Computed values

Crystal  Space group  Case  Method  Remark  Result
Mg<sub>2</sub>Ti<sub>3</sub>  R-3m  -  DFT-LDA  -  density of states within about 0.2 eV of the Fermi level 1.541 states/eV per atom; spin polarisation near the Fermi level 1.02 %; largest spin moment on one atom 0.496 μB
PtRu  P-3m1  same cell size and shape as RuNi  DFT (PBEsol)  -  resistivity from phonons at 300 K (in the basal plane) 9.576 μΩ cm; resistivity from phonons at 300 K (along c) 12.47 μΩ cm; electron-phonon coupling constant λ 0.580; electrons' mean free path at 300 K 5.497 nm
Pt2Cd2SSe3  R3m  -  TASK  -  calculated band gap 0.00 eV
CdHgSSe  Pmm2  -  HSE03  -  calculated band gap 0.67 eV
CuMg<sub>2</sub>Sc<sub>2</sub>  I4/mmm  -  SCAN+rVV10  -  density of states within about 0.4 eV of the Fermi level 0.772 states/eV per atom
AgTiZr  P4/nmm  -  DFT (PBEsol)  -  bulk modulus 115 GPa
FrLuTe<sub>2</sub>  P6<sub>3</sub>/mmc  -  r²SCAN+D3(BJ)  without LO-TO splitting  highest zone-center phonon frequency 158 cm-1
Cs4K2Rb2SeS3  Fmm2  -  PET-MAD-S 1.6+D3(BJ) (machine-learned potential)  -  transverse speed of sound in a polycrystal 1.295 km/s; elastic Debye temperature 125.5 K